Computed values

Formula; Symmetry; Method; Result
NiRh2Se4; Fd-3m; r²SCAN; "minimum nickel–selenium bond distance d_min 2.29 angstrom; minimum rhodium–selenium bond distance d_min 2.49 angstrom"
ZrCu4; I4/m; r²SCAN; "nearest-neighbour Cu–Cu distance 2.42 angstrom; minimum zirconium–copper bond distance d_min 2.71 angstrom"